DFT results

Ir_6 cluster on α-cristobalite SiO$_{2}$(101) (4.9 NH$_{2}$/nm²), lowest-energy geometry found, no chemical reaction with the support; r2SCAN+rVV10 (remark: this method missed its lab check; may include a change of the surface itself; includes a change of depth between the clusters; rests on an intact structure that is metastable against reacting with the surface; the surface is metastable, as it has a lower form); reaction energy for dissociation into adsorbed fragments of 4 and 2 atoms: 3.68 eV
hydroxylated m-HfO$_{2}$($\bar{1}$11) slab with 2.3 singly coordinated and 2.3 bridge-bonded OH groups per nm² of surface, Cl atom (in Cl3Ge; bonded to Ge, and to Hf of the surface; one of 2 alike) of reacted GeCl4 (split into Cl3Ge (on Hf and O) and Cl (on Hf)), θ = 0.76 nm⁻²; r2SCAN ΔSCF on r2SCAN+rVV10 geometries (remark: not checked against measurements; other products may be lower); Cl 2p3/2 XPS chemical shift referenced to the Cl atom bonded to Ge in the free GeCl$_{4}$ molecule: -2.77 eV; ΔBE_initial(Cl 2p3/2) vs. Cl bonded to Ge in GeCl$_{4}$(g): -1.27 eV; core-hole screening part of the Cl 2p3/2 CLS relative to Cl bonded to Ge in an isolated GeCl$_{4}$ molecule: -1.50 eV